We ran r2SCAN meta-GGA on the (010) surface of YMnB in Cmcm and found that its work function Φ is 3.71 eV.
When the (111) surface of intermetallic Fe₃Pd₈ in Cmmm is calculated with r2SCAN meta-GGA, the work function Φ is 4.44 eV.
We ran r2SCAN meta-GGA on the (103) surface of intermetallic Ti₂MoZn in P4/mmm and found that its work function Φ is 4.17 eV.
When the (113) surface of CaYMg6 in P4/mmm is calculated with r2SCAN meta-GGA, the work function Φ is 3.42 eV.
We ran r2SCAN meta-GGA on the (11-20) surface of CaPd5 in P6/mmm and found that its work function Φ is 4.39 eV.
When the (001) surface of Y₆Al₃O₂ (yttrium aluminum oxide) in I4/mmm is calculated with r2SCAN+rVV10, the work function Φ is 2.97 eV.
We ran r2SCAN meta-GGA on the (101) surface of Eu₄In₂N (europium indium nitride) in I4₁/amd and found that its work function Φ is 2.54 eV.
We ran r2SCAN meta-GGA on the (112) surface of intermetallic Sc₂Pd₂In in P4₂/mnm and found that its work function Φ is 3.70 eV.
We ran r2SCAN meta-GGA on the (101) surface of Mg2Pd2Ga in Immm and found that its work function Φ is 3.84 eV.
We ran r2SCAN meta-GGA on the (101̄0) surface of Hf₄AlC₂N in P6₃/mmc and found that its work function Φ is 3.49 eV.
We ran r2SCAN meta-GGA on the (011) surface of HfPdAu2 in Pmmn and found that its work function Φ is 4.83 eV.
We ran DFT (PBEsol) on the (010) surface of Hf3InN in Cmcm and found that its work function Φ is 4.74 eV.
When the (101̄2) surface of InHf₄N₃ (indium hafnium nitride) in P6₃/mmc is calculated with r2SCAN meta-GGA, the work function Φ is 3.25 eV.
We ran r2SCAN meta-GGA on the (221) surface of intermetallic VW₃ in Fm3̄m and found that its work function Φ is 4.27 eV.
We ran r2SCAN meta-GGA on the (221) surface of intermetallic TiWTc₂ in Fm3̄m and found that its work function Φ is 4.07 eV.
When the (021) surface of intermetallic GdNiAl₂ in Cmcm is calculated with r2SCAN meta-GGA, the work function Φ is 3.44 eV.